rVV10 predicts that an atomically thin sheet of Bi2Sb4Se4Te5 (space group Cm, no. 8) (1L nanosheet) has an orientationally averaged effective hole mass (harmonic average) of 0.285 m_0.
r2SCAN+SOC gives Fr3Cu3Sb2 (space group R-3m, no. 166) an orientationally averaged effective hole mass (harmonic average) of 0.862 m_0.
PBEsol predicts that Mg2Zn3S3O2 (space group P1, no. 1) (remark: doubtful) has an orientationally averaged effective hole mass (harmonic average) of 0.605 m_0.
HSE06 gives Cu4CoSn2S7 (space group C2, no. 5) (remark: not the ground state) an orientationally averaged effective hole mass (harmonic average) of 0.379 m_0 and a maximum spin magnetic moment on a single atom of 2.554 Bohr magnetons.
PBEsol gives CsRb2Au3Sb2 (space group R-3m, no. 166) an orientationally averaged effective hole mass (harmonic average) of 0.413 m_0, a Voigt–Reuss–Hill shear modulus of 9.36 GPa, a VRH-averaged elastic modulus E of 24.25 GPa, a C11 of 29.71 GPa, a C12 of 11.14 GPa and a C13 of 14.71 GPa.
sX-LDA predicts that BeSe (beryllium selenide) (space group P-3m1, no. 164) has an orientationally averaged effective hole mass (harmonic average) of 0.465 m_0.
mBJ gives Rh2P2SeS (space group P21, no. 4) (remark: doubtful) an orientationally averaged effective hole mass (harmonic average) of 0.481 m_0.
rVV10 gives a sheet of SbSeCl (space group P21/m) (2 layers) an orientationally averaged effective hole mass (harmonic average) of 1.294 m_0.
MS-PBEl gives LaY3O6 (space group Cm) an orientationally averaged effective hole mass (harmonic average) of 1.113 m_0.
HSE06 predicts that Pb2Bi2AsPO10 (space group P1, no. 1) has an orientationally averaged effective hole mass (harmonic average) of 1.452 m_0 and an enthalpy of mixing ΔH_mix from the P-1 end members PbBiPO5 and PbBiAsO5 of 3.348 meV per atom.
mTASK gives an atomically thin sheet of InSbS (space group C2/m, no. 12) (1L nanosheet) an orientationally averaged effective hole mass (harmonic average) of 1.316 m_0.
AM05 gives CaMg2PBi (space group P3m1, no. 156) an orientationally averaged effective hole mass (harmonic average) of 0.195 m_0.